HSE06 on r2SCAN geometries predicts that an O atom (bonded to 1 In, 1 Ga and 2 Zn; 2.55 Å from the defect) at interstitial H (charge -1; as H on metal; nearest metals Zn at 1.7 Å, Zn at 1.9 Å, Zn at 2.1 Å, Ga at 2.7 Å and Zn at 2.7 Å) in low-density amorphous InGaZnO4 (5.53 g/cm³) (remark: such values missed their lab check; a learned potential made the glass; usually not the lowest form at this charge) has a C_Q(¹⁷O) of -4.17 MHz.